Formula  Symmetry  Case  Method  Remark  Result
monoclinic Co3Se4O10Cl2  C2/m, monoclinic  -  vdW-DF2  doubtful: the moment doesn't fit the electron count, so bands are partly filled on this k-mesh  computed width of the largest electronic gap close to E_F 1.006 eV; computed energy separation between the highest filled and lowest empty states 0.000 eV
trigonal PtNiAl3  P3m1, trigonal  Co_Pt, substituted fraction x = 1/6  r2SCAN meta-GGA  -  substitution energy 1.7 eV